DFT results

We ran ωB97M-V/C-PCM//B3LYP-D4 on the aqueous cleavage of the Si-Si bond of SiH2(SiH3)-SiH3 (a cluster model of silicon) by F⁻ (6 further explicit waters, etchant at 1 mol/L, associative path) (remark: this method missed its lab check) and found that its ΔG of the reactant complex vs. separated reactants (25 °C) is 30.5 kJ mol⁻¹, its Gibbs free energy of the first transition state (Si-F bond formation) relative to the separated reactants at 25 °C is 65.7 kJ mol⁻¹, its ΔG of the first intermediate (adduct) vs. separated reactants at 25 °C is 53.9 kJ mol⁻¹, its G_rel of intermediate 2 after bond scission and attachment of a new group to the center (25 °C, reference: separated reactants) is 85.8 kJ mol⁻¹, its G_rel of intermediate 3 (bond cleaved, new substituent on the central atom, 25 °C, zero at isolated reactants) is 80.3 kJ mol⁻¹ and its Gibbs free energy of the fourth transition state (2 H transfers) relative to the separated reactants at 25 °C is 97.1 kJ mol⁻¹.
We ran r2SCAN-D4/SMD//B3LYP-D4 on breaking of the Ge–O bond of cluster Ge(GeH₃)₃–OGeH₃ (model of the native oxide on germanium) by H₃PO₄ in water (associative pathway, 3 additional explicit waters, etchant concentration 1 mol/L) (remark: this method missed its lab check) and found that its ΔG of the reactant complex vs. separated reactants (25 °C) is 3.5 kJ mol⁻¹, its Gibbs free energy of the first transition state (Ge-O bond formation) relative to the separated reactants at 25 °C is 63.6 kJ mol⁻¹, its Gibbs free energy of the intermediate (adduct) relative to the separated reactants at 25 °C is 29.7 kJ mol⁻¹ and its relative Gibbs energy of the post-reaction complex (25 °C, separated reactants as zero) is -3.3 kJ mol⁻¹.
When the breaking of the Si-N bond in a cluster model of SiCN, Si(CH₃)(NH₂)₂-NHSiH₃, on reaction with H₂F₃⁻ in the aqueous phase (associative pathway, 3 additional explicit waters, etchant concentration 1 mol/L) is calculated with PBE0-D3(BJ)/SMD//B3LYP-D4 (remark: this method missed its lab check), the ΔG of the reactant complex vs. separated reactants (25 °C) is -11.4 kJ mol⁻¹, the Gibbs free energy of the first transition state (Si-F bond formation) relative to the separated reactants at 25 °C is 19.9 kJ mol⁻¹, the ΔG of the first intermediate (adduct) vs. separated reactants at 25 °C is -30.5 kJ mol⁻¹, the ΔG(separated reactants → TS2) at 25 °C with 2 H transfers in TS2 is -23.0 kJ mol⁻¹, the Gibbs free energy change from the separated reactants to the second intermediate, an adduct, at 25 °C is -40.8 kJ mol⁻¹ and the ΔG‡ for Si-F bond formation via TS3 measured from the separated reactants at 25 °C is 4.0 kJ mol⁻¹.
When Hf–N bond cleavage in Hf(OH)₃-NH₂ (a cluster model of an oxidized hafnium nitride surface) by OH⁻ in aqueous solution (reactants plus 3 explicit H2O, etchant conc. 1 M, hydrolysis route) is calculated with ωB97M-V/C-PCM//B3LYP-D4 (remark: this method missed its lab check; includes the metal's uptake of water; the metal may hold too few waters), the ΔG of the reactant complex vs. separated reactants (25 °C) is -169.1 kJ mol⁻¹, the ΔGTS relative to the free reactants for Hf–N bond scission at 25 °C is -118.8 kJ mol⁻¹ and the relative Gibbs energy of the post-reaction complex (25 °C, separated reactants as zero) is -154.5 kJ mol⁻¹.
When the aqueous cleavage of the Si-Si bond of Si(NH2)3-SiH3 (a cluster model of silicon-rich nitride) by F⁻ (associative pathway, 3 additional explicit waters, etchant concentration 1 mol/L) is calculated with LC-ωPBE-D3(BJ)/SMD//B3LYP-D4 (remark: this method missed its lab check), the ΔG of the reactant complex vs. separated reactants (25 °C) is 37.3 kJ mol⁻¹, the Gibbs free energy of the first transition state (Si-F bond formation) relative to the separated reactants at 25 °C is 65.0 kJ mol⁻¹, the ΔG of the first intermediate (adduct) vs. separated reactants at 25 °C is 56.3 kJ mol⁻¹, the free energy of the second transition state (Si–Si bond breaking) with respect to the isolated reactants at 25 °C is 76.7 kJ mol⁻¹, the G_rel of intermediate 2 after bond scission and attachment of a new group to the center (25 °C, reference: separated reactants) is 51.3 kJ mol⁻¹ and the relative Gibbs energy of the third transition state (hydrogen transfer, 25 °C, separated reactants = 0) is 73.0 kJ mol⁻¹.
When the aqueous Si-N bond scission in Si(OSiH₃)₂(NH₂)-NHSiH₃, a silicon oxynitride cluster, by HF in the presence of HCl (explicit solvation by 3 extra waters, 1 molar etchant in preassociated form, associative channel) is calculated with r2SCAN-D4/SMD//B3LYP-D4 (remark: this method missed its lab check), the ΔG of the reactant complex vs. separated reactants (25 °C) is -16.4 kJ mol⁻¹, the ΔG_TS1 referenced to the separate reactants (Si–F bond making and H transfer, T = 25 °C) is -5.4 kJ mol⁻¹, the ΔG of the first intermediate (adduct) vs. separated reactants at 25 °C is -40.2 kJ mol⁻¹, the relative Gibbs energy of TS2 (hydrogen transfer, 25 °C, separated reactants as zero) is -42.4 kJ mol⁻¹, the Gibbs free energy change from the separated reactants to the second intermediate, an adduct, at 25 °C is -48.9 kJ mol⁻¹ and the ΔG‡ for Si-O bond formation via TS3 measured from the separated reactants at 25 °C is -35.7 kJ mol⁻¹.
We ran ωB97M-V/SMD//B3LYP-D4 on the aqueous cleavage of the Ge-O bond of Ge(OH)3-OGe(OH)3 (a cluster model of GeO2) by acid hydrolysis with H3O⁺ (2 further explicit waters, etchant at 1 mol/L, associative path) (remark: this method missed its lab check; probably too high, as the hydronium must stay beside the bond) and found that its ΔG of the reactant complex vs. separated reactants (25 °C) is 15.9 kJ mol⁻¹, its Gibbs free energy of the first transition state (Ge-O bond formation) relative to the separated reactants at 25 °C is 38.3 kJ mol⁻¹, its ΔG of the first intermediate (adduct) vs. separated reactants at 25 °C is 36.3 kJ mol⁻¹, its Gibbs free energy change from the separated reactants to the second intermediate, an adduct, at 25 °C is 40.4 kJ mol⁻¹ and its relative Gibbs energy of the post-reaction complex (25 °C, separated reactants as zero) is 22.9 kJ mol⁻¹.
When Si-Si bond cleavage in SiF₃-Si(OH)₃ (a cluster model of silicon) by HF in aqueous solution (associative pathway, 3 additional explicit waters, etchant concentration 1 mol/L) is calculated with ωB97M-V/SMD//B3LYP-D4 (remark: this method missed its lab check), the ΔG of the reactant complex vs. separated reactants (25 °C) is 20.1 kJ mol⁻¹, the Gibbs energy of the first transition state relative to the separated reactants (Si-F forms, Si-O forms and H transfer, 25 °C) is 44.9 kJ/mol, the ΔG of the first intermediate (adduct) vs. separated reactants at 25 °C is 18.2 kJ mol⁻¹, the ΔG‡ measured from the separated reactants at 25 °C (TS2: Si–Si scission and H transfer) is 76.7 kJ mol⁻¹, the G_rel of intermediate 2 after bond scission and attachment of a new group to the center (25 °C, reference: separated reactants) is 59.8 kJ mol⁻¹ and the relative Gibbs energy of the post-reaction complex (25 °C, separated reactants as zero) is -125.5 kJ mol⁻¹.
We ran PBE0-D3(BJ)/SMD//B3LYP-D4 on the breaking of the Ti-O bond in a cluster model of TiO₂, Ti(OH)₃-OTi(OH)₃, on reaction with HF₂⁻ in the aqueous phase (1 further explicit water, [etchant] = 1 M, path with the metal binding the incoming group first) (remark: this method missed its lab check; includes the metal's uptake of water; the metal may hold too few waters; with so few waters the separated reactants lie too high, so the etchant seems too reactive; forms with a further bridge, which can be much lower, were left out) and found that its ΔG of the reactant complex vs. separated reactants (25 °C) is -5.7 kJ mol⁻¹, its Gibbs free energy of the first transition state (Ti-F bond formation) relative to the separated reactants at 25 °C is 19.8 kJ mol⁻¹, its free-energy difference at 25 °C (first intermediate, with the bond intact and a non-water entering group attached to the metal, minus separated reactants) is -26.4 kJ mol⁻¹, its Gibbs free energy of TS2 (Ti–F bond formation) relative to the separated reactants at 25 °C is -2.1 kJ mol⁻¹, its Gibbs free energy of the second intermediate (bond intact, new non-water ligand on the metal) relative to the separated reactants at 25 °C is -48.0 kJ mol⁻¹ and its ΔG(separated reactants → Ti-O cleavage TS3) at 25 °C is 3.0 kJ mol⁻¹.
When aqueous-phase scission of the zirconium–oxygen bond in ZrF₃-OZr(OH)₃ (a molecular model for ZrO₂) by H₂O₂ (whose oxygen–oxygen bond stays intact) (explicit solvation by 3 further H2O, 1 mol dm⁻³ etchant, mechanism in which the metal first coordinates the new ligand) is calculated with r2SCAN-D4/SMD//B3LYP-D4 (remark: this method missed its lab check; includes the metal's uptake of water; the metal may hold too few waters; forms with a further bridge, which can be much lower, were left out), the ΔG of the reactant complex vs. separated reactants (25 °C) is -87.9 kJ mol⁻¹, the Gibbs free energy of the first transition state (Zr-O bond formation) relative to the separated reactants at 25 °C is -64.9 kJ mol⁻¹, the free-energy difference at 25 °C (first intermediate, with the bond intact and a non-water entering group attached to the metal, minus separated reactants) is -95.9 kJ mol⁻¹, the relative Gibbs energy of TS2 (hydrogen transfer, 25 °C, separated reactants as zero) is -99.2 kJ mol⁻¹ and the Gibbs free energy of the second intermediate (bond intact, new non-water ligand on the metal) relative to the separated reactants at 25 °C is -123.7 kJ mol⁻¹.
When SiF₃–OSiH₃ + H2O (aqueous Si–O cleavage, SiO₂ cluster model) (4 additional explicit water molecules, pure water, associative mechanism) is calculated with PBE0-D3(BJ)/SMD//B3LYP-D4 (remark: this method missed its lab check), the ΔG of the reactant complex vs. separated reactants (25 °C) is 29.4 kJ mol⁻¹, the Gibbs free energy of the first transition state (Si-O bond formation) relative to the separated reactants at 25 °C is 34.8 kJ mol⁻¹, the ΔG of the first intermediate (adduct) vs. separated reactants at 25 °C is 12.0 kJ mol⁻¹, the Gibbs free energy change from the separated reactants to the second intermediate, an adduct, at 25 °C is 6.6 kJ mol⁻¹, the ΔG(isolated reactants → TS3) at 25 °C with Si-O bond breaking and H transfer in TS3 is 36.6 kJ mol⁻¹ and the relative Gibbs energy of the post-reaction complex (25 °C, separated reactants as zero) is 15.0 kJ mol⁻¹.
We ran r2SCAN-D4/SMD//B3LYP-D4 on the aqueous oxidation of the Si-P bond of SiH2(OH)-PH2 (a cluster model of phosphorus-doped silicon) by H2O2 with HF (+3 explicit H2O, [preassociated etchant] = 1 M, stepwise oxidation) (remark: this method missed its lab check) and found that its ΔG of the reactant complex vs. separated reactants (25 °C) is 16.8 kJ mol⁻¹, its ΔG‡(TS1) relative to separated reactants (Si–O formation + 2 H transfers, 25 °C) is 39.1 kJ mol⁻¹, its Gibbs free energy of the intermediate (adduct) relative to the separated reactants at 25 °C is 44.7 kJ mol⁻¹, its Gibbs free energy of TS2 relative to separated reactants (P–O formation, Si–P cleavage, O–O cleavage and 3 H transfers, 25 °C) is 48.8 kJ mol⁻¹ and its relative Gibbs energy of the post-reaction complex (25 °C, separated reactants as zero) is -420.6 kJ mol⁻¹.